When a two-dimensional (2D) nanosheet of GeSb2Se4 is calculated with DFT (PBEsol) (remark: doubtful), the VBM depth below vacuum is 5.78 eV.

When a two-dimensional (2D) nanosheet of GeSb2SeTe3 is calculated with PBE0@PBE (remark: doubtful), the VBM depth below vacuum is 6.12 eV.

When a sheet of WMoSe4 (+2% biaxial strain in its plane) is calculated with PBE0@PBE, the VBM depth below vacuum is 5.87 eV.

We ran DFT (PBEsol) on a two-dimensional (2D) nanosheet of BiSbSeTe2 (uniaxial ΔL/L_0 = +1.6% along the in-plane direction orthogonal to a shortest lattice vector) and found that its VBM depth below vacuum is 5.32 eV.

When a two-dimensional (2D) nanosheet of SnSSe (constrained to the TiSSe lattice) is calculated with r2SCAN meta-GGA (remark: doubtful), the VBM depth below vacuum is 4.91 eV.

We ran PW91 on a two-dimensional (2D) nanosheet of SbGaSe2Te (biaxial in-plane strain ε = +1%) (remark: doubtful) and found that its VBM depth below vacuum is 4.66 eV.

We ran AM05 on a two-dimensional (2D) nanosheet of AsSbSTe2 (biaxial in-plane strain ε = +3%) (remark: doubtful) and found that its VBM depth below vacuum is 5.86 eV.

When a sheet of GaS is calculated with HSE06@PBE, the VBM depth below vacuum is 6.70 eV.